Within binary-encounter-Bethe (BEB) theory on G0W0 levels//ωB97X-D3(BJ), gaseous InBr3(NCMe) (name: (acetonitrile)tribromoindium) (remark: not checked against measurements) is found to have an electron energy at which the ionization cross section peaks of 66 eV.

CCCH<sub>2</sub>CC(O)O(ads) → CCH<sub>2</sub>CC(O)O(ads) + C(ads) on Ir(100) was studied in rev-vdW-DF2, where its carbon–carbon distance in the transition structure (bond being broken) equals 1.95 Å, its magnitude of the TS imaginary frequency with the slab atoms held fixed equals 321 1/cm, its net Bader charge of the adsorbate at the transition state equals -1.33 e and its E<sub>ZPE</sub>(TS) − E<sub>ZPE</sub>(IS) equals -0.06 eV.

Within TASK, Li interstitial near the amorphous HfO<sub>2</sub>/amorphous InGaZn<sub>4</sub>O<sub>7</sub> interface (1.6 Å into the amorphous InGaZn4O7 from interface 2, bonded to 4 O + 1 Zn at charge +1) (remark: one site in one model; shallow levels aren't counted; includes a wider rearrangement of the stack) is found to have a stable charge state across the a-InGaZn<sub>4</sub>O<sub>7</sub> band gap of 1 e.

H<sub>2</sub>* → 2 H* on Ru(10-15) with 1.8 nm⁻² of preadsorbed 2,3-dimethylbutadiene (1.69 nm² cell, dmbd: 2,3-dimethylbutadiene) was studied in r2SCAN+rVV10//rev-vdW-DF2 (remark: not checked against measurements; an adsorbed state may be short-lived; it may split as it lands), where its reaction energy at infinite separation of the adsorbed species equals -0.84 eV.